[r²SCAN+rVV10] Nb2CSe2 [No. 164]: net magnetic moment = 0.00 μB/atom
[DFT-HSE06] Pb3O2Se [No. 12]: theoretical band gap = 0.28 eV
[DFT-r2SCAN] Cs2BaH4 [No. 122]: volume = 23.8 Å³/atom
[DFT-r2SCAN] TmCu2Si2 (1 0 3) [No. 139]: work function = 4.30 eV
[DFT-r2SCAN] CuMo6S8 (0 1 0) [No. 1]: surface energy = 0.48 J/m2
[DFT-r2SCAN] KAcMo2O8 [I-4]: volume = 15.5 Å³/atom
[DFT-r2SCAN] RaAl4 [I4/mmm]: theoretical band gap = 0.00 eV
[DFT-r2SCAN] CsBi2F7 [No. 15]: volume = 17.5 Å³/atom